Computed values

Q: What does HSE06 give for a (100)-oriented surface of hafnium silicon selenide (space group P4/nmm, no. 129) (7.1 Å film) (remark: doubtful: the step to a band edge, which was taken from another method's bands, may not hold here)?
A: The calculated E_g is 0.56 eV.

Task: estimate the HSE06 result for a (100)-oriented surface of potassium tetrafluorogallate (space group I-4m2, no. 119) (3.7 Å film) (remark: doubtful: the result may owe much to the strain of another method's geometry).
Answer: calculated E_g 6.67 eV

Q: What does HSE06@PBE give for the (010) surface of Al5GaSb6 (space group Cm) (19.8 Å film)?
A: The calculated E_g is 1.23 eV.

Q: What does HSE06@PBE give for a sheet of Mo3S5Se (space group Cm) (1 layer)?
A: The calculated E_g is 2.32 eV.

Task: estimate the PBE result for a (100)-oriented surface of PdNiGe2 (space group Pmn2_1, no. 31) (8.8 Å film).
Answer: calculated E_g 0.00 eV

Task: estimate the r2SCAN result for a (010)-oriented surface of KCNS (space group Pbcm, no. 57) (16.4 Å film).
Answer: calculated E_g 4.62 eV

Task: estimate the HSE03 result for the (11-20) surface of LaAuO2 (space group R-3m) (3.9 Å film).
Answer: calculated E_g 4.00 eV

Task: estimate the PBEsol result for a (101)-oriented surface of bismuth oxyselenide (space group I4/mmm, no. 139) (7.4 Å film).
Answer: calculated E_g 1.69 eV